DFT results

Formula; Space group; System; Theory; Remark; Result
pristine (010) facet of Pnma NiSi (smallest lattice constant b); -; "surface Ni atom (bonded to 4 Si, and to P of the adsorbate; 0.2 Å above the adsorbate-free surface's top heavy atom) beside intact adsorbed PH3, coverage 0.89 per nm²"; RPBE ΔSCF on r2SCAN+rVV10 geometries; "its lab check passed, but had no case like this; the thin slab distorts; the surface is metastable, as it has a lower form; its calibration, in a metal, may not carry over; at best metastable, as a reacted form is lower"; Ni 2p3/2 core-electron binding energy (CEBE) from EF on a scale anchored to one measured line 853.30 eV
monoclinic InGaZnO₄ (indium gallium zinc oxide); P2/m, monoclinic; lithium–silicon defect pair (Li_Zn–Si_Ga), Ga and Zn ordered in rows, charge +1, spin 1/2, about C1 symmetry, nucleus: Ga with 5 O at 1.87 to 2.08 Å, 1.92 Å from the atom with the most spin; DFT-HSE06; the isotropic part lacks core polarization; "⁶⁹Ga principal hyperfine coupling constant (smallest in magnitude) -80.3 MHz; gallium-69 hyperfine parameter along the principal axis of second-strongest coupling -82.0 MHz; ⁶⁹Ga A-tensor eigenvalue of largest magnitude -84.3 MHz"
D022 VNi₃; I4/mmm, tetragonal; -; LAK; not checked against measurements; "(ρ₀λ)_a, constant mean free path 13.1 ×10⁻¹⁶ Ω m²; c-axis ρ₀λ figure of merit in the constant-mean-free-path approximation 11.3 ×10⁻¹⁶ Ω m²; ρλ averaged over directions at constant λ 12.4 ×10⁻¹⁶ Ω m²"
t-ZrO₂ (space group P42/nmc) co-doped with 12.5% Al and 6.25% Ge on cation sites plus 3.12% compensating V_O per O site; -; stress-free, one quasi-random Zr26Al4Ge2O62 cell; DFT-r2SCAN; "not checked against measurements; the tetragonal cell is distorted, and is tetragonal only on average"; "smallest pseudocubic lattice constant 5.048 Å; pseudocubic lattice parameter bpc, with apc ≤ bpc ≤ cpc 5.053 Å; largest pseudocubic lattice parameter 5.201 Å"
the gas-phase dissociative ionization e⁻ + CF2I → CFI⁺ + F + 2 e⁻; -; -; CCSD(T)//ωB97X-D3(BJ); not checked against measurements; thermodynamic threshold (T = 0 K) 13.37 eV
cubic Sc2O3; Ia-3; interstitial P; DFT-HSE06; "a lower state may be missing; the guest may have taken a host atom's site; the host's gap may be too narrow; this method missed its lab check"; "transition level ε(-1/-3) measured from the VBM 4.63 eV; transition level ε(-1/-3) measured down from the CBM 1.08 eV"
O-site vacancy in amorphous quaternary In–Ga–Zn–O, In:Ga:Zn = 3:1:2; -; 168-atom sample no. 7, Fermi level at the conduction band minimum, against ½O2; DFT-r2SCAN; "a learned potential made the glass; not checked against measurements"; "E_form (q = +2, most stable site) 1.45 eV; E_form (q = 0, most stable site) 2.97 eV"
Si; -; niobium interstitial defect (Nbᵢ), charge +1, spin 1, about C3v symmetry, nucleus: Si with 4 Si at 2.33 to 2.46 Å and 1 Nb at 2.44 Å, 2.44 Å from the atom with the most spin; DFT-HSE06; sensitive to the k-mesh; "Voronoi spin population of the atom 0.036 electrons; s contribution to the site's PAW-sphere spin magnetisation -0.003 electrons; spin-up minus spin-down p occupation in the atom's PAW sphere -0.002 electrons; Nd↑ − Nd↓ in the atom's PAW sphere 0.006 electrons"
gas-phase oxidative addition CoCp(CO) + CH3OH → CoH(CH3O)Cp(CO); -; -; CCSD(T)//ωB97X-D3(BJ); "the same calculation in ωB97M-V missed its lab check on activation energies; its basis overbinds saddles with such heavy atoms, so the barrier is probably too low"; H(TS) − H(separated reactants) at 298 K on the singlet (S = 0) surface 34.1 kJ/mol
hydroxyl-terminated α-Al₂O₃(0001), 15.3 bridging OH per nm²; -; "reaction Ru(chd)(CO)3 → Ru(chd)(CO)2* + CO (neutral ligand's displacement; chd = 1,3-cyclohexadiene), 1.37 nm² cell"; r2SCAN+rVV10; -; "ZPE correction to the adsorption energy of the unreacted adsorbed state 0.00 eV; zero-point correction to ΔE_rxn, from the separated reactants to the separated products -0.09 eV"
Mo(111): cyclo[C(CHCH₃)CHCHCHCHCH]* → cyclo[C(CHCH₂)CHCHCHCHCH]* + H*; -; -; optB88-vdW//rev-vdW-DF2; not checked against measurements; reaction energy relative to isolated adsorbed species, without coadsorbate interactions -0.23 eV
system of two uncharged Cu atoms in free space; -; lowest electronic state found; scalar-relativistic r2SCAN; -; energy of the highest occupied orbital at an internuclear distance of 2 Å -4.58 eV